Simulation summary

HSE gives a C dangling bond (backed by three Si) with N in place of the C near the interface of Al2O3 on 4H-SiC(0001) (C-face (0001̄) 4H-SiC under study at interface 2 with Al₂O₃, defect depth 1.1 Å in the 4H-SiC) (remark: one site in one model; shallow levels aren't counted) a stable charge across the gap of 4H-SiC of 0.00 e. r²SCAN gives a C dangling bond (backed by three Si, a C adatom over a second-layer C) with added H near the interface of SiO2 on the polar faces of 4H-SiC (d = 0.4 Å into a-SiO₂ from interface 1, 4H-SiC(0001) Si face / a-SiO₂) (remark: one site in one model; shallow levels aren't counted; a lower structure may be missing) a stable charge across the gap of 4H-SiC of 0.00 e.